formula & symmetry & method & result \\
\hline
Th3Ni2B2C3 & I4/mmm & r2SCAN & density ρ 10.01 g/cc; energy above the convex hull of competing phases 7 meV atom⁻¹; cohesive energy 6.76 eV per atom; density of states at the Fermi level 0.45 per eV per atom \\
tetragonal Cs$_{5}$GdO$_{4}$ & I$\bar{4}$, tetragonal & r2SCAN & density ρ 4.32 g/cc; energy above the convex hull of competing phases 64 meV atom⁻¹; cohesive energy 3.61 eV per atom \\